SrCuPtSn2 in I-4m2
functional: HSE
lowest ω_opt(Γ) (< 0 if imaginary): -45.99 cm-1

Ni5Ge in Cmmm, on the lattice of Ni5Si
functional: GGA-PBEsol
lowest ω_opt(Γ) (< 0 if imaginary): 181.1 cm-1

ordered Mg0.4Cd0.6S in R3m, -0.75% biaxial strain in the (0001) plane
functional: r²SCAN
lowest ω_opt(Γ) (< 0 if imaginary): 30.85 cm-1
average ε_∞: 4.705
mean long-wavelength refractive index: 2.169
birefringence (n_e − n_o): -0.003

LiO2Cl in Cmcm, at 1 GPa
functional: rVV10
lowest ω_opt(Γ) (< 0 if imaginary): 52.84 cm-1

AsCl2Br in P1, at 8 GPa
functional: PET-OMat-S+D3(BJ) (machine-learned potential)
lowest ω_opt(Γ) (< 0 if imaginary): 78.87 cm-1

Fe2Ni3Ag in P4/mmm
functional: r²SCAN
remark: doubtful: it relaxed to a cell whose proportions differ from the given one's by over 8%
lowest ω_opt(Γ) (< 0 if imaginary): 88.43 cm-1

Cd2PbZnSTe3 in Amm2
functional: GGA-PBEsol
lowest ω_opt(Γ) (< 0 if imaginary): -33.82 cm-1

Nb2SnS2Se4 in P3m1
functional: rVV10
lowest ω_opt(Γ) (< 0 if imaginary): 22.87 cm-1